Computed values

Compound, Theory, Remark, Result
glassy Al0.65Ta0.21Ti0.14O1.78, r2SCAN meta-GGA, a learned potential made the glass, static k value 12.1
glassy Se0.73S0.2Ge0.07, r²SCAN+rVV10, a learned potential made the glass, density ρ 3.813 g/cc; elastic modulus 11.2 GPa; CN_avg 2.14; average bond length 2.310 Å; formation energy 0.0370 eV atom⁻¹
glassy Se0.81As0.19, r²SCAN with HSE06's shift, "a learned potential made the glass; this method failed a lab check: Tauc gap, between like materials", theoretical Eg (Tauc) 1.51 eV
glassy Sb0.46Se0.41Ge0.13, r²SCAN with HSE06's shift, "a learned potential made the glass; this method failed a lab check: Tauc gap, between like materials", theoretical Eg (Tauc) 0.573 eV